DFT results

* NaBa3TaS6 (space group R-3c, rhombohedral), at T = 300 K: r²SCAN+rVV10 frequency at 50% cumulative lattice thermal conductivity 34 cm⁻¹, frequency at 90% cumulative lattice thermal conductivity 93 cm⁻¹
* MnF4 (manganese(IV) fluoride) (space group P21/c, monoclinic), at T = 300 K: r²SCAN+U+rVV10 frequency at 50% cumulative lattice thermal conductivity 50 cm⁻¹, frequency at 90% cumulative lattice thermal conductivity 261 cm⁻¹
* gamma-TiCu, at T = 300 K: r²SCAN frequency at 50% cumulative lattice thermal conductivity 95 cm⁻¹, frequency at 90% cumulative lattice thermal conductivity 195 cm⁻¹
* Sr5Sn2As6 (space group Pbam, orthorhombic), at T = 600 K: r²SCAN+rVV10 frequency at 50% cumulative lattice thermal conductivity 39 cm⁻¹, frequency at 90% cumulative lattice thermal conductivity 99 cm⁻¹
* wolframite-type ScTaO4 (space group P2/c), at 300 K: r²SCAN frequency at 50% cumulative lattice thermal conductivity 71 cm⁻¹, frequency at 90% cumulative lattice thermal conductivity 256 cm⁻¹
* Er2Ru2O7 (erbium ruthenate) (space group Fd-3m, cubic), at T = 600 K: r²SCAN frequency at 50% cumulative lattice thermal conductivity 50 cm⁻¹, frequency at 90% cumulative lattice thermal conductivity 256 cm⁻¹
* Al2O3 (space group Pbcn), at 600 K: r²SCAN frequency at 50% cumulative lattice thermal conductivity 170 cm⁻¹, frequency at 90% cumulative lattice thermal conductivity 455 cm⁻¹
* V2Si2O7 (space group P-1, triclinic), at T = 300 K: r²SCAN+U frequency at 50% cumulative lattice thermal conductivity 86 cm⁻¹, frequency at 90% cumulative lattice thermal conductivity 315 cm⁻¹
* orthorhombic perovskite praseodymium indate, at T = 300 K: r²SCAN frequency at 50% cumulative lattice thermal conductivity 53 cm⁻¹, frequency at 90% cumulative lattice thermal conductivity 219 cm⁻¹
* Ba4TiP4 (space group P-43n, cubic), at T = 300 K: r²SCAN+rVV10 frequency at 50% cumulative lattice thermal conductivity 27 cm⁻¹, frequency at 90% cumulative lattice thermal conductivity 44 cm⁻¹
* Sr2Pd3O8 (space group C2/m, monoclinic), at T = 300 K: r²SCAN frequency at 50% cumulative lattice thermal conductivity 61 cm⁻¹, frequency at 90% cumulative lattice thermal conductivity 183 cm⁻¹
* NiCrF6 (space group R-3, rhombohedral), at T = 300 K: r²SCAN+U frequency at 50% cumulative lattice thermal conductivity 71 cm⁻¹, frequency at 90% cumulative lattice thermal conductivity 174 cm⁻¹